First-principles data

According to r²SCAN, CsRhCuAs2 in I-4m2 has a total magnetic moment per atom of 0.00 μB per atom.
At the r²SCAN level, Na2Y14RhO14I14Br5 in P-1 shows a total magnetic moment per atom of 0.00 μB per atom.
At the r²SCAN level, RbBa3Sr4Ir4Ta4O24 in P-43m (remark: the magnetic order is undecided) shows a total magnetic moment per atom of 0.02 μB per atom.
According to r²SCAN, Zr2Au2N in R-3m has a total magnetic moment per atom of 0.00 μB per atom.
According to r²SCAN+rVV10, CoBi3 in P21/c has a total magnetic moment per atom of 0.00 μB per atom.
According to r²SCAN, NaCa3SiS3 in I-43m has a total magnetic moment per atom of 0.00 μB per atom.
At the r²SCANh level, PbCu8Si3Se12 in P1 shows a total magnetic moment per atom of 0.00 μB per atom.
According to r²SCAN, Y2Te2Se in R-3m has a total magnetic moment per atom of 0.00 μB per atom.
At the r²SCANh level, Cu16AlB15OSe31 in P1 shows a total magnetic moment per atom of 0.00 μB per atom.
According to r²SCAN, Ba3AgRu2O9 in P63/mmc has a total magnetic moment per atom of 0.00 μB per atom.
At the r²SCAN level, GaI3 in Cmc21 shows a total magnetic moment per atom of 0.00 μB per atom.
According to r²SCAN, Hf3PdSb7 in Pmm2 has a total magnetic moment per atom of 0.00 μB per atom.
According to r²SCAN+rVV10, Bi2B3Br3 in P1 has a total magnetic moment per atom of 0.00 μB per atom.
According to r²SCAN, Li2LaBC2 in I4/mmm has a total magnetic moment per atom of 0.00 μB per atom.
At the r²SCAN level, Ni8Cu6Sb5 in I-4 shows a total magnetic moment per atom of 0.00 μB per atom.
According to r²SCAN, Hf2TiSi4SbSe in Amm2 has a total magnetic moment per atom of 0.00 μB per atom.